Calculated properties

Formula & Space group & Case & Method & Remark & Result \\
\hline
YAl2Si2 & #164 & - & WC & - & density of electronic states g(E) within roughly 0.2 eV on either side of the Fermi level 0.326 states/eV per atom \\
Nb2SiC & #123 & -1% isotropic strain within the (001) plane & DFT-PBEsol & - & density of electronic states g(E) within roughly 0.2 eV on either side of the Fermi level 0.516 states/eV per atom; mean Fermi velocity ⟨vF⟩ 5.758 10⁵ m/s; strain energy per atom 4.753 meV/atom; mean in-plane normal stress in the tension-positive convention -5.716 GPa \\
Pd3In2Bi2 & #12 & - & DFT (LDA) & - & density of electronic states g(E) within roughly 0.2 eV on either side of the Fermi level 0.434 states/eV per atom \\
NiO & - & 2D sheet & DFT (LDA) & - & density of electronic states g(E) within roughly 0.2 eV on either side of the Fermi level 1.118 states/eV per atom; spin polarization around the Fermi energy -14.56 %; max. atomic spin moment ms 0.384 μ_B \\
TaMo2Si6 & #21 & - & optB88-vdW & - & density of electronic states g(E) within roughly 0.2 eV on either side of the Fermi level 0.304 states/eV per atom \\
Cu2TeSe & P-6m2 & - & MS2 & - & density of electronic states g(E) within roughly 0.2 eV on either side of the Fermi level 0.512 states/eV per atom \\
Ti4Ir5Ni & P4/mmm & - & DFT-PBEsol & doubtful & density of electronic states g(E) within roughly 0.2 eV on either side of the Fermi level 0.912 states/eV per atom; max. atomic spin moment ms 0.083 μ_B \\
PbCuH4 & #123 & same cell size and shape as PbCdH4 & AM05 & - & density of electronic states g(E) within roughly 0.2 eV on either side of the Fermi level 0.309 states/eV per atom \\
Ga2AsBi & #160 & - & DFT-PBEsol & - & density of electronic states g(E) within roughly 0.2 eV on either side of the Fermi level 0.138 states/eV per atom \\
NbWCSi & #123 & - & MS2 & - & density of electronic states g(E) within roughly 0.2 eV on either side of the Fermi level 0.588 states/eV per atom; mean Fermi velocity ⟨vF⟩ 5.461 10⁵ m/s \\
Ag2Cu3AuSn2 & #6 & - & DFT-r2SCAN & - & density of electronic states g(E) within roughly 0.2 eV on either side of the Fermi level 0.247 states/eV per atom \\
PtCoNi2Si2 & #156 & - & DFT-PBE & - & density of electronic states g(E) within roughly 0.2 eV on either side of the Fermi level 0.562 states/eV per atom \\